DFT results

formula & space group & system & method & remark & result \\
\hline
LiRuCl$_6$ & R-3, #148 & - & DFT-PBEsol & not the ground state & lowest zone-center optical phonon frequency (negative if imaginary) 83.90 1/cm \\
CaHfP & P4/nmm, #129 & - & DFT-PBEsol & - & lowest zone-center optical phonon frequency (negative if imaginary) 134.6 1/cm; phonon-limited basal-plane resistivity at room temperature 15.16 micro-ohm cm; phonon contribution to the c-axis resistivity at room temperature 138.1 micro-ohm cm; e-ph coupling constant 0.200; electronic mean free path ℓ at room temperature 14.04 nm \\
Sn$_4$SSe$_2$Te & P2/m, #10 & - & PET-MAD-S 1.6 (machine-learned potential) & - & lowest zone-center optical phonon frequency (negative if imaginary) -98.40 1/cm \\
Ag$_2$Cu$_5$Al & I4/mmm, #139 & - & MACE-MPA-0 (machine-learned potential) & - & lowest zone-center optical phonon frequency (negative if imaginary) 58.63 1/cm \\
Li$_2$AuBr & Fm-3m, #225 & - & DFT-r2SCAN & - & lowest zone-center optical phonon frequency (negative if imaginary) 18.23 1/cm \\
Ta$_2$Se$_3$ & P2$_1$/m, #11 & biaxially strained by -2.4% in the (100) plane & MACE-MPA-0 (machine-learned potential) & - & lowest zone-center optical phonon frequency (negative if imaginary) 67.83 1/cm \\
CaSbNO$_2$ & Ima2, #46 & - & DFT-r2SCAN & - & lowest zone-center optical phonon frequency (negative if imaginary) -164.4 1/cm \\
Cs$_2$PuCl$_6$ & P-3m1, #164 & (11-20) in-plane biaxial strain of +2.4%, no out-of-plane cell relaxation & DFT-r2SCAN & doubtful & lowest zone-center optical phonon frequency (negative if imaginary) -193.9 1/cm \\